Calculated properties

B3LYP-D4/C-PCM with no outer waters predicts that aqueous [Ru(C3H5O3)(H2O)4]²⁺ (octahedral, doublet, ligand bound by 1 alcohol OH and 1 carboxyl O, protonated at coordinated alcohol O; ligand, in any protonation state: L-lactate) has a Ru-O(carboxy) bond length of 1.965 Å, a bond length from Ru to the ligand's alcohol OH of 2.065 Å, a shortest Ru–Ow bond distance of 2.037 Å and a longest Ru–water bond distance of 2.097 Å.